Computed values

MS1 run on MgB2, (10-11) film, about 11 Å thick finished: electron work function = 3.34 eV
HSE06 run on CaMgZn2Al(100) surface in I-4m2, slab thickness = 12.6 Å finished: electron work function = 3.58 eV
LDA run on KAgF5, (100)-oriented film, ~13 Å thick, indexed on the ordered crystal's axes finished: electron work function = 9.23 eV
MVS run on AuCuZn2 in Pmmn, (100) surface, 11.0 Å film finished: electron work function = 4.74 eV